Simulation summary

PBEsol on HSE06 geometries run on zinc-blende GaAs, (Be(Ga)–O(As)) defect complex, charge -1, spin 1/2, about Cs symmetry, nucleus: As with 4 Ga at 2.44 to 2.46 Å, 2.46 Å from the atom with the most spin (remark: this charge is never the stable one; the isotropic part lacks core polarization; in a test radical the isotropic part was over 25% off the all-electron value) finished: Fermi contact hyperfine constant of ⁷⁵As = 61.4 MHz, ⁷⁵As dipolar hyperfine coupling A_dip (A∥ = A_iso + 2A_dip) = 16.3 MHz